First-principles data

ZnO, Os incorporated on the Zn sublattice (Os_Zn), charge +1, spin 3/2, about Cs symmetry, nucleus: Zn with 4 O at 1.92 to 2.07 Å, 2.96 Å from the atom with the most spin, mean of 2 alike / PBEsol on HSE06 geometries (remark: the ground state is unsure; the isotropic part lacks core polarization) / isotropic hyperfine coupling constant of ⁶⁷Zn: 5.52 MHz / ⁶⁷Zn dipolar hyperfine coupling T (A∥ = a_iso + 2T): 0.20 MHz
GaAs, H-S pair (Hᵢ–S_As), charge 0, atom: S with 3 Ga at 2.39 Å, part of the defect / r2SCAN ΔSCF (remark: such values missed their lab check, which had only other elements; one k-point can split like atoms by about 0.3 eV) / S 2p core-level binding energy shift relative to substitutional S on the As site in charge state +1: -0.72 eV / initial-state component of the S 2p XPS chemical shift, referenced to sulfur substituting for arsenic in the +1 charge state: -0.85 eV / final-state contribution to the S 2p core-level shift relative to S on the As site in charge state +1: 0.13 eV
gas-phase dissociation PMe2(SiMe3)⁺ → PMe(SiMe3) + CH3⁺ / ωB97M-V//ωB97X-D3(BJ) (remark: not checked against measurements) / dissociation energy at 0 K: 5.54 eV
transition state for diffusion of O into the Si-terminated C49-TiSi2(021) surface, axes a < c < b, 1.2 O atoms/nm², between its most stable site up to 2.37 Å deep and that 2.37 to 4.73 Å deep / rev-vdW-DF2 (remark: the real surface would probably be partly covered by its own adatoms) / O z-coordinate relative to the top atoms of the clean slab (positive towards vacuum): -3.25 Å / shortest O–Si distance: 1.71 Å / shortest O–Ti distance: 2.00 Å / net Bader charge of O: -1.62 e
hafnon (HfSiO₄), interstitial Pd (Pdᵢ) / DD-RSH-CAM / dNN(Pd–O) at q = +4: 1.93 Å / dNN(Pd–O) at q = +3: 1.93 Å / dNN(Pd–O) at q = +2: 2.05 Å / dNN(Pd–O) at q = +1: 2.03 Å / dNN(Pd–O) at q = 0: 2.08 Å / dNN(Pd–Si) at q = -2: 2.20 Å
Mo(CH₂CHCHCH₂)₃* → Mo(CH₂CHCHCH₂)₂(CH₂CHCCH₂)* + H* on Mo(110) precovered with 11.4 O/nm², supercell area of 1.75 nm² / harmonic transition-state theory on optB88-vdW//rev-vdW-DF2 (remark: the same calculation in rev-vdW-DF2 missed its lab check on clean surfaces' barriers; the layer has a lower arrangement that the search missed; the barrier may be far too high, as the path may not begin at the reactant's lowest pose; the layer rearranges into a higher form than its reference, and a lower one may exist; may be too fast, as any rise to the separated fragments isn't counted) / decadic logarithm of the forward rate coefficient in s⁻¹ at 200 °C: 0.1 / decadic logarithm of the forward rate coefficient in s⁻¹ at 300 °C: 2.4 / decadic logarithm of the forward rate coefficient in s⁻¹ at 400 °C: 4.1
amorphous SiO₂ with an amorphous Al₂O₃ overlayer, O atom (bonded to 1 H at 1.00 Å and 2 Al at 1.85 to 1.92 Å; bonded to the added H; 2.6 Å into the amorphous Al2O3 from the interface) at an O vacancy with added 2 H (charge +2; 1.8 Å into the amorphous Al2O3 from the interface) in a stack / HSE (remark: one small model of the interface; includes a wider rearrangement of the stack) / O IAO charge (ground state): -0.79 e
Cl substituting for Si at the coincidence interface of C54 TiSi2(001) with N-terminated wurtzite AlN(000-1), one solute atom per 0.79 nm², matched at 4:9 surface cells, rotated by 0.1°, AlN strained by 2.5% and 1.9%, with a the shortest axis and c the longest / r²SCAN (remark: not checked against measurements; an idealized interface, with no sites tried inside the AlN) / energy change on moving the solute from a substitutional site in bulk TiSi₂ to the most stable segregation site: -1.59 eV
4H-SiC, Ti-S pair (Ti_Si–S_C), most stable configuration of each charge state / DD-r2SCAN (remark: not checked against measurements) / Ω_rel for q = +2 with EF at the valence-band maximum: 13.3 Å3 / relaxation volume for q = +2, EF at the CBM: 14.3 Å3 / change in formation energy per unit tensile biaxial strain in the (001) plane for charge state +2 with the Fermi level at the valence band maximum: -567 meV/% / strain coefficient of the formation energy for uniaxial stress along [100], tension positive, charge state q = +2, EF = VBM: -226 meV/%
InGaZnO₄ (amorphous, low density, 5.53 g/cm³), O atom (bonded to 1 In, 1 Ga and 1 Zn; to 1 In, 1 Ga and 2 Zn without the defect; 3.11 Å from the defect) at an O vacancy with one H 2.2 Å away (charge -1; as H on metal; the missing O was bonded to 2 In and 1 Ga; the metals nearest to the vacant site are In at 1.4 Å, In at 1.9 Å, Ga at 2.9 Å, Zn at 3.0 Å and Ga at 3.1 Å) / HSE06 on r2SCAN geometries (remark: such values missed their lab check; a learned potential made the glass; it may ionize in a larger cell; metals trap two of the electrons, and in HSE06 such forms are almost never as stable as charge +1) / C_Q (e²qQ/h) of ¹⁷O: 4.00 MHz
otherwise clean InSb(110), reaction Cl* + H* → HCl(g) (recombinative desorption) at two bonded surface atoms (In-Cl and Sb-H), 1.80 nm² cell / r2SCAN+rVV10 / Bader partial charge of the reacting antimony atom at the transition state: -0.34 e / Bader partial charge of the reacting indium atom at the transition state: 0.70 e / Bader partial charge of the reacting hydrogen atom at the transition state: 0.03 e / Bader partial charge of the reacting chlorine atom at the transition state: -0.55 e
β-Si₃N₄(0001) surface with 6.0 F and 6.0 NH per nm², intact adsorbed AlCl3, surface concentration Γ = 0.67 nm⁻² / r2SCAN on r2SCAN+rVV10 geometries / vacuum-level shift upon adsorption (vs. the adsorbate-free surface): 0.65 eV
amorphous In-Ga-Zn oxide (In:Ga:Zn = 5:1:6), O atom (of a hydroxyl; neighbours In at 2.26 Å (which has 6 O), In at 2.37 Å (6 O), In at 2.39 Å (5 O); H at 0.973 Å; 0.97 Å from the defect) at interstitial H (charge -1; as a hydroxyl; nearest metals Zn at 2.6 Å, In at 2.7 Å, Ga at 2.8 Å, In at 2.9 Å and In at 2.9 Å) / LAK ΔSCF on r2SCAN geometries (remark: a learned potential made the glass; it may ionize in a larger cell; metals trap two of the electrons, and in HSE06 such forms are almost never as stable as charge +1; without the cell's charged background, about 0.2 eV higher per unit of positive charge) / ΔEB(O 1s) with respect to the pristine-film O average: 0.98 eV
Si-Si scission by F⁻(aq) (Si model cluster: SiH₂(SiH₃)-SiH₃), with 6 extra explicit water molecules and 1 M etchant, via an associative route / r2SCAN-D4/SMD//B3LYP-D4 (remark: this method missed its lab check) / ΔG of the reactant complex vs. separated reactants (25 °C): 27.1 kJ mol⁻¹ / ΔG‡(TS1) vs. separated reactants (Si–F formation, 25 °C): 64.9 kJ mol⁻¹ / G(first intermediate, adduct) − G(separated reactants) at 25 °C: 53.6 kJ mol⁻¹ / G_rel of intermediate 2 after bond scission and attachment of a new group to the center (25 °C, reference: separated reactants): 100.3 kJ mol⁻¹ / G(Int3) − G(separated reactants) at 25 °C (Int3: bond cleaved, new group on the centre): 97.4 kJ mol⁻¹ / Gibbs free energy change at 25 °C from the separated reactants to transition state 4 (in which 2 H transfers occur): 99.5 kJ mol⁻¹
In-Ga-Zn oxide (amorphous, 4:1:1 metal atomic ratio), O atom (bonded to 3 In and 1 Zn; 2.49 Å from the defect) at an O vacancy with one H 4.2 Å away (charge -1; as H on metal; the missing O was bonded to 1 In and 2 Ga; the metals nearest to the vacant site are Zn at 1.7 Å, In at 1.8 Å, In at 2.3 Å, In at 2.4 Å and Ga at 3.5 Å) / r²SCAN (remark: such values missed their lab check; a learned potential made the glass; metals trap two of the electrons, and in HSE06 such forms are almost never as stable as charge +1) / C_Q (e²qQ/h) of ¹⁷O: 1.79 MHz / EFG asymmetry parameter η: 0.40
Si-Si bond cleavage in Si(SiH₃)(OH)₂-SiH₃ (a cluster model of silicon) by OH⁻ in aqueous solution, with 6 extra explicit water molecules and 1 M etchant, via an associative route / ωB97M-V/SMD//B3LYP-D4 (remark: this method missed its lab check) / Gibbs free energy change from the separated reactants to the product complex at 25 °C: -138.0 kJ mol⁻¹
MgO in Fm-3m, B on Mg's site next to B on Mg's site, charge +2, Ci symmetry, local vibrational mode: the 5th highest of 8, mostly of atoms other than the defect's B and B / r²SCAN / mode kinetic energy fraction on one of the two defect B atoms: 0.03 / proportion of the vibrational mode's kinetic energy carried by the other atom of the defect's B pair: 0.03
hexagonal La₂O₃ in P-3m1, #164, N incorporated on the O sublattice (N_O), spin magnetic moments of 0 and 1 μB in charge states +7 and +6, respectively, metastable in charge state +6 / r²SCAN (remark: it has rearranged away from the named sites; one charge is never the lowest (negative U); an unsure charge correction; the carrier changes its orbital on the way; such barriers missed their lab check, and real ones can be far lower) / Marcus barrier for electron capture in charge state +7: 0.02 eV
amorphous In-Ga-O with In:Ga = 1:5, O atom (of a hydroxyl; neighbours Ga at 2.00 Å (which has 5 O), In at 2.23 Å (6 O), Ga at 2.26 Å (6 O); H at 0.981 Å; 0.98 Å from the defect) at interstitial H (charge +1; as a hydroxyl; nearest metals Ga at 2.4 Å, Ga at 2.6 Å, Ga at 2.7 Å, In at 2.8 Å and In at 2.9 Å) / r²SCAN (remark: such values missed their lab check; a learned potential made the glass) / C_Q (e²qQ/h) of ¹⁷O: -5.12 MHz / EFG asymmetry parameter η: 0.61
reaction Mo(C6H6)2* → Mo(cyclo[CCHCHCHCHCH])(C6H6)* + H* on Si-terminated tetragonal MoSi2(112) precovered with 6.1 Cl per nm², supercell area of 1.65 nm² / r2SCAN+rVV10//rev-vdW-DF2 (remark: the same calculation in rev-vdW-DF2 missed its lab check on clean surfaces' barriers; the surface itself rearranges; includes a transfer of charge that depends on the cell, and is probably overstated; the layer rearranges into a higher form than its reference, and a lower one may exist; the search may have missed a lower arrangement of the layer; may include a further rebuilding of the surface; only an estimate, as no saddle converged) / energy barrier for the surface reaction from the adsorbed initial state: 1.39 eV
sapphire (Al₂O₃), Mg-Hf pair (Mg_Al–Hf_Al), net charge 0 e / r²SCAN (remark: such values missed their lab check, which had only other elements) / Al 2p EB(defective) − EB(pristine) in the initial-state picture for an atom 2.7 Å from the defect centre: -0.14 eV / Al 2p EB(defective) − EB(pristine) in the initial-state picture for an atom 2.9 Å from the defect centre: 0.12 eV / initial-state Al 2p core-level binding-energy shift relative to the perfect crystal, averaged over 2 atoms 3.6 Å from the defect center: -0.14 eV
H interstitial close to the Si(001)/HfO₂ interface, 0.8 Å into the amorphous HfO2 from interface 2, the lower (001) face of Si against HfO2, bonded to 1 O at charge +1, bonded to 2 Hf at charge -1 / r²SCAN (remark: one site in one model; one charge is only metastable; its rebonding leaves an atom further out short of a bond; its depth differs with its charge; the same calculation in HSE06 missed its lab check) / ε(0/-1) − E_VBM, Si: -0.47 eV
monoclinic As₂Se₃ in P2₁/c, #14, Ag incorporated on the As sublattice (Ag_As), 3-fold Se-coordinated 4e site, d_avg = 2.42 Å, each μ fixed at its elemental-phase value / HSE (remark: not checked against measurements) / defect formation enthalpy with the Fermi energy at midgap: 0.97 eV / defect charge state q (EF at midgap): 0.00 e / E_f(q = +2, EF = E_VBM): -0.15 eV / E_f(q = 0, EF = E_VBM): 0.97 eV / E_f(q = -2, EF = E_VBM): 3.53 eV
amorphous In-Zn-O with In:Zn = 1:2, In atom (neighbours O at 2.04, 2.09, 2.09, 2.21 and 2.26 Å; nearest metal Zn at 2.94 Å; 2.78 Å from the defect) at interstitial H (charge +1; as a hydroxyl; nearest metals Zn at 2.3 Å, Zn at 2.4 Å, Zn at 2.5 Å, In at 2.6 Å and Zn at 2.7 Å) / LAK ΔSCF on r2SCAN geometries (remark: not checked against measurements; a learned potential made the glass; includes a lasting rearrangement of the glass; without the cell's charged background, about 0.2 eV higher per unit of positive charge) / ΔEB(In 3d) with respect to the pristine-film In average: 0.12 eV
monolayer SnTe in the SnS structure, at +2% biaxial strain, in a form that is relaxed from a start with the two planes slid opposite ways, and the metals close together between the chalcogens, on the polar form's lattice / LDA (remark: not checked against measurements; the gap closes, so it's sensitive to the k-mesh) / energy relative to the polar phase: 265.18 meV per 4-atom cell
Ge–N bond scission by HF(aq) in the GeF₃-NH₂ cluster model of an oxidized Ge nitride surface, with 3 extra explicit water molecules and 1 M etchant, via an associative route / DLPNO-CCSD(T)/CBS//B3LYP-D4 plus ωB97M-V/SMD solvation (remark: this method missed its lab check) / ΔG‡ at 25 °C (maximum rise in G from the reactants or any prior minimum): 93.4 kJ mol⁻¹ / lg(k/s⁻¹) per bond from Eyring theory at 25 °C and c(etchant) = 1 mol/L: -3.6
amorphous SiO2 with 4.1 OH per nm², band of the antisymmetric C-H stretch of CH2 bonded to C and N (the lower in wavenumber of 2 such; one mode per cell) at the reacting site before the step (O)2Hf(NEtMe)2* + H2O → (O)2Hf(NEtMe)(OH)* + HNEtMe (earlier: Hf(NEtMe)4 binds at O-H and loses NEtMe as HNEtMe, then the grafted group loses NEtMe as HNEtMe to another O-H), 1.5 nm² cell / r2SCAN+rVV10 (remark: such values missed their lab check in r2SCAN+rVV10; one small patch, and a learned potential made the glass) / harmonic vibrational wavenumber ν̃: 2945 cm^-1 / anharmonic wavenumber estimated from a Morse potential: 2806 cm^-1 / harmonic wavenumber ν̃ of the deuterated analogue (D instead of H): 2185 cm^-1
rutile SnO₂, Cd incorporated on the Sn sublattice (Cd_Sn), charge +1, spin 3/2, about C1 symmetry, nucleus: Cd with 6 O at 2.11 to 2.31 Å, part of the defect, 2.3 Å from the atom with the most spin / HSE (remark: the isotropic part lacks core polarization) / smallest-magnitude eigenvalue of the ¹¹¹Cd hyperfine tensor A: 214 MHz / middle-magnitude eigenvalue of the ¹¹¹Cd hyperfine tensor A: 219 MHz / ¹¹¹Cd principal hyperfine coupling of largest magnitude: 280 MHz
bare cubic TaN(100), distorted, surface Ta atom (bonded to 5 N, and to Cl and W of the adsorbate; 0.4 Å below the adsorbate-free surface's top heavy atom; one of 2 alike) beside intact adsorbed WCl5, coverage 0.65 per nm² / RPBE ΔSCF on r2SCAN+rVV10 geometries (remark: its lab check passed, but had no case like this; the thin slab distorts; the surface is metastable, as it has a lower form; the slab is probably too thin, so it may be 0.4 eV off) / EB(Ta 4f7/2) − EB(substrate Ta 4f7/2): -0.02 eV
amorphous In-Zn-O with In:Zn = 1:3, Zn atom (bonded to 4 O; 2.48 Å from the defect) at interstitial H (charge +1; as a hydroxyl; nearest metals Zn at 2.4 Å, In at 2.5 Å, Zn at 2.5 Å, In at 2.6 Å and Zn at 3.0 Å) / r²SCAN (remark: such values missed their lab check; a learned potential made the glass) / ⁶⁷Zn C_Q: 17.9 MHz / EFG asymmetry parameter η: 0.50
diamond (C), Sn-vacancy complex (V_C–Sn_C), +1 charge state, S = 1/2, approximate C2h symmetry / PBEsol on HSE06 geometries (remark: not a gapped ground state in this method) / total carbon spin population: 0.98 electrons / total tin spin population: 0.02 electrons
attack of OH⁻ on SiF₃-OTi(OH)₃ (a cluster representing titanium silicate) that breaks the Si–O bond in water, with 3 extra explicit water molecules and 1 M etchant, via an associative route / LC-ωPBE-D3(BJ)/SMD//B3LYP-D4 (remark: this method missed its lab check; includes the metal's uptake of water; the metal may hold too few waters; forms with a further bridge, which can be much lower, were left out) / G(TS4) − G(separated reactants) for Si-O cleavage at 25 °C: -6.1 kJ mol⁻¹ / Gibbs free energy change from the separated reactants to the product complex at 25 °C: -51.3 kJ mol⁻¹